First-principles data

* ScBe5 [P6/mmm], r2SCAN structure: HSE06 (ρ₀λ)_a, constant mean free path 11.9 ×10⁻¹⁶ Ω m², ρλ along the c axis at constant λ 11.6 ×10⁻¹⁶ Ω m², ρ_0λ from the directionally averaged conductivity in the constant-mean-free-path approximation 11.8 ×10⁻¹⁶ Ω m²
* gaseous cyclohexanone: ωB97M-V without VV10//ωB97X-D3(BJ) electric dipole moment 3.39 D, mean static electronic polarizability ⟨α⟩ 10.9 Å^3
* hafnium mononitride [No. 225], aluminum diffusing by the vacancy mechanism, N-substitutional, in a pair with V_N, rich limits at Δμ_i = 0 or zero vacancy formation energy, whichever is reached first, without other compounds: optB86b-vdW on r2SCAN geometries (remark: the same calculation in r2SCAN missed its lab check; diffusion in real samples may be far faster) activation energy of diffusion with equilibrium vacancies, Hf-rich 2.52 eV, activation energy of diffusion with equilibrium vacancies, N-rich 4.18 eV
* low-density a-InGaZnO₄ (ρ = 4.75 g/cm³), O atom (bonded to 1 In and 2 Ga at 1.81 to 2.22 Å), non-defective cell, melt-quench realization 2: LAK on r2SCAN geometries (remark: such values missed their lab check; a learned potential made the glass) ¹⁷O C_Q 5.02 MHz
* amorphous SiO₂ with 4.1 OH/nm², reaction [C4H9O3P]H* + Hf(OtBu)4 → [C4H9O3P]Hf(OtBu)3* + tBuOH (Hf(OtBu)4 = tetrakis(tert-butoxo)hafnium) at a full inhibitor layer of butylphosphonic acid (bound by BuPO3H2 + OH* → PC4H10O3* + H2O; 3.4 per nm²), 1.45 nm² periodic slab, gas held at 10 Pa: transition-state theory on optB88-vdW//r2SCAN+rVV10 (remark: not checked against measurements; a chelated product may be lower; from a constrained structure, not a true saddle; one patch of a glass that a learned potential made; the slab has a lower form; the top may be a constrained point on the way into the layer; with estimated vibrations) log10 of the back-reaction rate constant in s⁻¹ at 250 °C 12.1
* amorphous Si₃N₄ with 4.3 NH₂ and 4.3 NH per 100 Å² of surface, reaction N-H* + HfCl4 → N-HfCl3* + HCl at a full inhibitor layer of trichloro(propyl)silane (bound by Si(nPr)Cl3 + H* → SiC3H7Cl2* + HCl; 2.6 per nm²), supercell area of 1.16 nm²: ωB97M-V//r2SCAN+rVV10 (remark: not checked against measurements; an unconfirmed saddle; its edge-sharing tetrahedra may be unusually reactive; one patch of a glass that a learned potential made; the slab has a lower form) apparent barrier (transition state vs. separated reactants) 1.31 eV, activation energy E_a referenced to the adsorbed state 2.09 eV, transition-state destabilization by the inhibitor (positive if raised), inhibited minus uninhibited surface at their respective best sites 2.64 eV
* gallium(III) antimonide [No. 216], intrinsic-type stacking fault on the (111) plane, ε_∥ = −2% (biaxial, in-plane, tension positive): LDA on r2SCAN geometries (remark: not checked against measurements) planar fault energy 36.0 mJ/m²
* 3C-SiC [F-43m], Mo on C's site, charge +2, Mo relaxed off the site: r²SCAN off-centre shift of molybdenum relative to the lattice site 0.94 Å
* gaseous ZnEt(NEt2), name: (diethylamido)(ethyl)zinc: PBE0-D3(BJ)//ωB97X-D3(BJ) (remark: not checked against measurements; the ion is at best metastable) adiabatic electron affinity (AEA) -0.34 eV, vertical detachment energy of the anion 0.68 eV
* amorphous In-Ga-Zn oxide (In:Ga:Zn = 2:2:1), O atom (bonded to 3 In and 1 Ga; to 2 In and 1 Ga without the defect; 3.80 Å from the defect) at interstitial H (charge -1; as H on metal; nearest metals In at 1.8 Å, In at 2.1 Å, Ga at 3.3 Å, Zn at 3.4 Å and In at 3.6 Å): LAK on r2SCAN geometries (remark: such values missed their lab check; a learned potential made the glass; usually not the lowest form at this charge) ¹⁷O C_Q 3.16 MHz
* YRu2Ge2 [I4/mmm], r2SCAN structure: r2SCAN + Boltzmann transport with a constant relaxation time (remark: this method missed its lab check on Hall coefficients for a constant mean free path) weak-field ordinary Hall coefficient at 295 K with the magnetic field along the a axis 3.30 ×10⁻¹⁰ m³/C, R_H (ordinary, B → 0, B ∥ c, T = 295 K, negative if electron-like) 0.346 ×10⁻¹⁰ m³/C, 295 K ordinary Hall coeff. (low field, avg. over directions, − for electrons, + for holes) 2.31 ×10⁻¹⁰ m³/C
* amorphous 4:2:3 indium-gallium-zinc oxide, O atom (bonded to 4 In; 3.86 Å from the defect) at an O vacancy (charge +2; the missing O was bonded to 2 In and 1 Zn; nearest metals Zn at 2.0 Å, In at 2.4 Å, In at 2.6 Å, In at 3.1 Å and Zn at 3.1 Å): HSE06 on r2SCAN geometries (remark: such values missed their lab check; a learned potential made the glass) ¹⁷O C_Q -2.92 MHz